Computed values

## amorphous SiO<sub>2</sub> with 4.1 OH per 100 Å² of surface, RuO4 adsorbed on a full inhibitor layer of butyltrihydroxysilane (bound by Si(nBu)(OH)3 + H* → SiC4H11O2* + H2O; 2.8 per nm²), 1.45 nm² surface unit cell, gas-phase pressure of 10 Pa
transition-state theory on HSE06-D3(BJ)//r2SCAN+rVV10 results
remark: not checked against measurements; one patch of a glass that a learned potential made; the slab has a lower form; with estimated vibrations
log10 of the equilibrium site occupancy (fraction of sites) by the intact molecule at 250 °C, neglecting reactions: -7.6

## polar o-phase (Pca21) Hf<sub>0.5</sub>Zr<sub>0.5</sub>O<sub>2</sub> (100) film with 8 layers of metal ions and vacuum on both sides, polar axis along c, alternating Hf and Zr planes, clean surfaces
r2SCAN+rVV10 results
remark: the same calculation in HSE06 missed its lab check; the k-mesh can miss a band edge
bulk-referenced IP on the positive side of the polarization: 7.75 eV
ionisation energy I from bulk E<sub>v</sub> at the surface with negative bound charge: 8.05 eV